{"formula": "TaSe2S", "sg": "Cmcm", "xc": "DFT-HSE06", "theoretical band gap with SOC [eV]": 0.00}
{"formula": "Fe₅SbP₆O₂₄", "sg": "P1", "xc": "r²SCAN+U", "shortest P–O bond length [Å]": 1.50, "shortest Fe–O bond length [Å]": 1.92, "shortest Sb–O bond length [Å]": 1.93}